formula & space group & case & measured & method & remark & result \\
\hline
Sn2S3Se & P3m1 & - & - & PBE+D3(BJ) & - & C13 14.38 GPa; C33 29.88 GPa; C44 11.01 GPa; Poisson's ratio (Voigt–Reuss–Hill average) 0.239 \\
LiI (lithium iodide) & Fm3̄m, No. 225 & -3% biaxial strain parallel to (001) & unstrained LiI (rock salt, Fm-3m): band gap = 6.1 eV (mostly low-temperature values) & HSE06@PBE & - & calculated energy gap 5.16 eV \\
Ag2PbSnS4 & C2/m & - & - & DFT-PBE & - & density of electronic states g(E) within roughly 0.2 eV on either side of the Fermi level 0.231 states/eV per atom \\
HfZrO₄ (HZO) & R3̄m, No. 166 & - & - & DFT-r2SCAN & - & lattice parameter along the a axis 3.580 angstrom; c-axis length 35.08 angstrom; density 8.541 g cm⁻³; mean NN distance 2.181 angstrom \\
Ag1 Ga1 O4 Zn2 & P2/m, No. 10 & at p = 4 GPa & - & DFT-PBEsol & - & d_max from O to its first coordination shell 2.237 angstrom; volumetric strain -2.516 % \\
Pb2TiHfO6 & P4/mmm & - & - & DFT-PBE & doubtful & density 9.030 g cm⁻³ \\
N5 Nb4 & I4/m, No. 87 & -1.5% biaxial strain parallel to (100) & - & DFT-PBE & - & density of electronic states g(E) within roughly 0.2 eV on either side of the Fermi level 0.214 states/eV per atom; E_strain 11.15 meV atom⁻¹; half-trace of the in-plane stress tensor (compression negative) -10.54 GPa \\
Lu1 O8 Ta2 Y1 & P2, No. 3 & +3% biaxial strain parallel to (001) & - & DFT-PBEsol & - & d_max from O to its first coordination shell 2.009 angstrom; (001) out-of-plane strain -1.761 % \\
Cd1 Te5 Zn4 & I4̄m2, No. 119 & uniaxial [001] strain of +1% & - & DFT (LDA) & - & strain averaged over the two transverse directions -0.371 % \\
Nb2 Re2 S5 Se3 & P3m1, No. 156 & - & - & PBE+D3(BJ) & - & density 7.073 g cm⁻³; mean NN distance 2.457 angstrom; lattice parameter along the a axis 3.303 angstrom; c-axis length 23.75 angstrom; average distance from the Re site to its 6 nearest neighbors 2.430 angstrom \\
Hf1 Mo3 N6 Nb2 & P3m1, No. 156 & uniaxial [11̄00] strain of -1.5% & - & DFT-r2SCAN & - & cell volume per atom 10.5 Å^3/atom \\
Ge2 Ta1 W1 & P4/mmm, No. 123 & - & - & DFT-r2SCAN & - & softest optical mode frequency at q = 0 (negative if unstable) -87.45 cm-1 \\